First-principles data

NiVTe<sub>5</sub> (space group No. 63); r2SCAN+rVV10; largest spin magnetic moment in an atom-centered sphere 0.94 Bohr magnetons
TiTaC (space group C2/m); DFT-r2SCAN; E<sub>form</sub> -0.7 eV atom⁻¹